{"compound": "Sc4Zr5S9", "space_group": "P-6m2", "system": "(20-21) surface", "method": "r2SCAN+rVV10", "surface energy per unit area [J/m²]": 1.55}
{"compound": "NbTeF2", "space_group": "Cmcm", "method": "r2SCAN+rVV10", "ρ_calc [g cm⁻³]": 6.20, "energy above the lowest-energy combination of other phases [meV/atom]": 123, "energy of cohesion [eV per atom]": 4.89}
{"compound": "BaLaYHfO6", "space_group": "P21", "method": "DFT (r2SCAN)", "B_0 [GPa]": 150}
{"compound": "Sc2GaAl", "space_group": "Fm-3m", "method": "DFT (r2SCAN)", "magnetic moment [μB/atom]": 0.00}
{"compound": "Li4Mn3Ga2Te9", "space_group": "C2", "method": "DFT (r2SCAN)", "magnetic moment [μB/atom]": 0.72}
{"compound": "YNiO2", "space_group": "C2/m", "method": "r2SCAN+U", "max. atomic moment [μB]": 0.94, "magnetization [T]": 0.00, "energy gain of the FM state over the most stable alternative spin configuration [meV per magnetic atom]": -4}
{"compound": "SrScO", "space_group": "P2/c", "method": "DFT (r2SCAN)", "ρ_calc [g cm⁻³]": 3.07, "energy above the lowest-energy combination of other phases [meV/atom]": 47, "energy of cohesion [eV per atom]": 4.98, "density of states at the Fermi level [per eV per atom]": 0.37}
{"compound": "Fe6Pd", "space_group": "Pmmm", "method": "DFT (r2SCAN)", "ρ_calc [g cm⁻³]": 8.47, "energy above the lowest-energy combination of other phases [meV/atom]": 1, "energy of cohesion [eV per atom]": 4.62, "density of states at the Fermi level [per eV per atom]": 0.43}
{"compound": "Al7C", "space_group": "P3", "method": "DFT (r2SCAN)", "computed E_g [eV]": 0.00}
{"compound": "Ca2CoO4", "space_group": "Fddd", "method": "hybrid DFT (HSE06)", "computed smallest valence-to-conduction band separation at the same k-point [eV]": 2.86}
{"compound": "VSb2Se7", "space_group": "C2/m", "method": "r2SCAN+rVV10", "formation energy [eV per atom]": -0.33}
{"compound": "In5BiSe", "space_group": "P6/mmm", "method": "r2SCAN+rVV10", "ρ_calc [g cm⁻³]": 7.35, "energy above the lowest-energy combination of other phases [meV/atom]": 216, "energy of cohesion [eV per atom]": 2.62, "density of states at the Fermi level [per eV per atom]": 0.39}
{"compound": "HfZr4C4", "space_group": "C2/c", "method": "DFT (r2SCAN)", "formation energy [eV per atom]": -0.97}
{"compound": "VCrRh2", "space_group": "I4/mmm", "system": "double counting: fixed, bands: r2scan, kelvin: 600", "method": "r2SCAN+DMFT at 600 K with a fixed double counting", "relative DMFT spectral weight of the magnetic ions at the poorer gap edge (taken as 0 for no gap or a gap set by a wide band) [%]": 0.00}
{"compound": "Ir(NO2)3", "space_group": "R3", "method": "DFT (r2SCAN)", "ρ_calc [g cm⁻³]": 4.77, "energy above the lowest-energy combination of other phases [meV/atom]": 56, "energy of cohesion [eV per atom]": 4.16}
{"compound": "LaCu2O4", "space_group": "C2/c", "method": "r2SCAN+U", "B_0 [GPa]": 156}